DFT results

At the r2SCAN with a full core hole level, an O atom (of a hydroxyl; neighbours Ga at 1.97 Å (which has 4 O), In at 2.24 Å (5 O), Zn at 2.31 Å (5 O); H at 0.966 Å; 0.97 Å from the defect) at interstitial H (charge +1; as a hydroxyl; nearest metals Ga at 2.4 Å, In at 2.6 Å, Zn at 2.8 Å, Ga at 3.2 Å and Zn at 3.3 Å) in a-InGaZnO4 (low density, 4.75 g/cc) (1 eV broadening, energies calibrated against the measured ZnO peak) (remark: not checked against measurements; a learned potential made the glass) shows a peak cross-section of the O K-edge absorption (1st of 4 peaks) of 1.35 Mb, a peak cross-section of the O K-edge absorption (2nd of 4 peaks) of 0.92 Mb, a peak cross-section of the O K-edge absorption (3rd of 4 peaks) of 1.01 Mb and a peak cross-section of the O K-edge absorption (4th of 4 peaks) of 0.40 Mb.